## Zr4CuGa [P4/mcc], (101) surface, 4.1 Å film
HSEsol results
remark: doubtful: it includes the strain energy of another functional's geometry
surface formation energy: 1.9 J/m²

## ScTi₂InC [P4/mmm, tetragonal], neutral Vac(C) center, supercell of 30 atoms
LDA results
density of states within about 0.4 eV of the Fermi energy: 0.865 states/eV per atom

## CdSe(1 0 0) surface [P4₂/mnm, tetragonal], 11.1 Å thick layer
HISS results
E_vac − E_CBM: 4.2 eV
measured: CdSe (wurtzite, P63mc): electron affinity = 4.95 eV (300 K)

## CaCuBi₂ [P4/nmm, tetragonal], Sb(Bi) center (8-fold site), sublattice concentration 1/16
r²SCAN+SOC results
remark: doubtful: it includes the strain energy of another functional's geometry
energy of substitution: -0.1 eV

## YMn₂Ge₂(1 0 0) surface [I4/mmm, tetragonal], 3.9 Å thick layer
HSE results
remark: doubtful: it includes the strain energy of another functional's geometry
surface formation energy: 1.3 J/m²

## TiPd₄Au₃ [C2/m, monoclinic], In(Au) center (next to 4 Au and 8 Pd), sublattice concentration 1/12
MACE-MPA-0 (machine-learned potential) results
energy of substitution: -1.0 eV

## Ta₄Mn(1 0 1) surface [I4/m, tetragonal], 8.6 Å thick layer
HSE results
theoretical band-gap energy: 0.0 eV

## Ta2CrSe4Te2 [P3m1], Cl substituting for Se (site 4 of 4), 6.25% Cl
HSE results
remark: doubtful: the cells may be in different spin or electronic states, so their differences needn't come from the stated change
net magnetic moment of the simulation cell (spin only): 6.721 μ_B